{"formula": "amorphous SiO2 with a surface OH density of 4.1 nm⁻²", "case": "band of the O-H stretch of OH bonded to Si (2 modes per cell) at the reacting site before the step O-H* + SiMe3(NC4H8) → O-SiMe2(NC4H8)* + CH4, simulation cell of 1.5 nm²", "xc": "GGA-PBEsol", "remark": "not checked against measurements; one small patch, and a learned potential made the glass", "integrated IR absorption intensity per cell, polarised along the surface normal [km/mol]": 120}